Simulation summary

crystal  space group  functional  lowest plasma frequency ωp along any direction [eV]  maximum directional plasma frequency ωp,max [eV]  intraband plasma frequency for a-axis polarisation [eV]  plasma frequency along the b axis [eV]  plasma frequency along the c axis [eV]  root mean square Fermi velocity [10⁵ m/s]
K5BaNb6O18  P-3m1, no. 164  DFT-r2SCAN  1.93  2.31  2.31  2.31  1.93  3.81
Pd3Si  Pnma, no. 62  DFT-r2SCAN  2.50  3.04  2.50  3.04  2.55  4.42
Ni4Pt3  R-3m, no. 166  DFT-r2SCAN  4.29  7.39  7.39  7.39  4.29  4.99